We ran GGA-PBEsol on Mo substituting for Bi (6-fold site) in BiNbO4 [P-1] (1 in 4) and found that its cell spin magnetic moment is 3 Bohr magnetons and its maximum site-projected spin moment is 1.554 Bohr magnetons.
When Rh₃TiZr₂ [Immm, #71] is calculated with r2SCAN meta-GGA, the D(E) averaged from about 0.4 eV below to about 0.4 eV above E_F is 0.513 states/eV per atom.
We ran r2SCAN meta-GGA on the (101̄0) surface of AuSbYb [P6₃mc, #186] (12.1 Å thick film) and found that its mean NN distance is 2.846 Å, its slab thickness between the outermost nuclei is 10.98 Å and its minimum nearest-neighbour distance is 2.709 Å.
We ran r2SCAN meta-GGA on the (1 0 0) surface of AuNbRu [Cmcm, #63] (4.6 Å thick film) and found that its mean NN distance is 2.607 Å, its slab thickness between the outermost nuclei is 3.240 Å and its minimum nearest-neighbour distance is 2.496 Å.
We ran OFR2 on Si substituting for As (next to 1 Ga and 3 In) in In2Ga2BAs5 [R3m] (5% Si) and found that its D(E) averaged from about 0.4 eV below to about 0.4 eV above E_F is 0.102 states/eV per atom.
When Hf₂S₇TeZr₂ [Pm, #6] is calculated with rVV10, the D(E) averaged from about 0.4 eV below to about 0.4 eV above E_F is 0.171 states/eV per atom.
When a neutral O vacancy (2-fold site) in CaGa2As2O7 [R32] (36-atom cell, from the pure elements) is calculated with r2SCAN meta-GGA, the E_form is 3.4 eV.
When C₆MoSi₂Ta₂W [Cm, #8] is calculated with r2SCAN+D3(BJ)-ATM, the formation energy from the elements is 0.1 eV/atom.
In the lab, As2GeZn (I-42d) shows a formation enthalpy of -73.2 kJ/mol. When As₂GeZn [Ama2, #40] is calculated with HSE06 hybrid DFT (remark: doubtful: it includes the strain energy of another functional's geometry), the formation energy from the elements is -0.2 eV/atom.
When CrB-type BNi is calculated with HISS, the D(E) averaged from about 0.4 eV below to about 0.4 eV above E_F is 0.178 states/eV per atom.
When a sheet of NbMo4SSe9 [Cm] (1 layer) is calculated with r2SCAN+D3(BJ), the mean NN distance is 2.500 Å, the thickness d from the bottommost to the topmost atom is 3.369 Å, the a is 5.770 Å and the lattice parameter b is 16.64 Å.
When As₃Mn₄P [Pm, #6] is calculated with HSE12s, the D(E) averaged from about 0.4 eV below to about 0.4 eV above E_F is 0.364 states/eV per atom, the spin polarization near the Fermi level is -11.83 % and the maximum site-projected spin moment is 3.703 Bohr magnetons.
We ran HSE12 on the (11-20) surface of Zr4SiC2P [P-6m2] (5.0 Å film) and found that its computed electronic band gap is 0.0 eV.
We ran GGA-PBEsol on Li substituting for Ni (next to 2 Co, 2 Mn, 6 Ni and 2 Pd) in MnCoPd3Ni3 [P4mm] (1 in 12) and found that its substitutional energy is 0.1 eV.
We ran GGA-PBEsol on Mo4Cr [I4/m] and found that its average volume per atom is 15 Å³ per atom.
We ran GGA-PBEsol on tantalum replacing hafnium (site 2 of 2) in a sheet of Hf₃Se₁₀Ti₂ (1/6 substitution) and found that its work function is 5.2 eV.